Computed values

BEEF-vdW run on NaGaSe2 (P-3m1) finished: frequency of the lowest Γ-point optical mode (negative values denote imaginary frequencies) = 81.19 1/cm
r2SCAN run on Hf3SnO8 (I-42m), (001) in-plane biaxial strain of +1.2% finished: frequency of the lowest Γ-point optical mode (negative values denote imaginary frequencies) = 47.50 1/cm, one-third of the trace of the high-frequency dielectric tensor = 4.699, zero-frequency electronic refractive index (directional average) = 2.168, refractive index difference n_e − n_o = -0.111
r2SCAN run on Mg2TiSe4 (Fd-3m), pressurized to 1.5 GPa finished: frequency of the lowest Γ-point optical mode (negative values denote imaginary frequencies) = 69.40 1/cm
rVV10 run on Zr2SSe2Te (Cm) finished: frequency of the lowest Γ-point optical mode (negative values denote imaginary frequencies) = 60.31 1/cm